{"compound": "ZnSCl2", "space_group": "C2", "system": "gap: HSE06, wavelength: 589, thickness: 500", "method": "r2SCAN with independent particles and HSE06's gap", "polarization anisotropy of the absorption onset [eV]": 0.06, "optical absorption coefficient α at 589 nm [per μm]": 0.00, "theoretical maximum solar cell efficiency for a film 500 nm thick [%]": 0.0, "IPA optical dielectric constant": 3.00, "constringence": 26.2}